First-principles data

formula & space group & theory & plasma energy [eV] & Fermi velocity vF (rms) [×10⁵ m/s] & resistivity–mean free path product (ρλ) [×10⁻¹⁶ Ω m²] & minimum plasma frequency [eV] & largest intraband plasma frequency [eV] & figure of merit ρλ along the optimal transport axis [×10⁻¹⁶ Ω m²] \\
\hline
LaY3Cu2 & P4/mmm & r2SCAN & 3.91 & 3.95 & 13.4 & 2.66 & 4.41 & 10.6 \\
Hf4AlSnN2 & P-6m2 & r2SCAN & 4.53 & 6.29 & 16.0 & 3.04 & 5.12 & 13.4 \\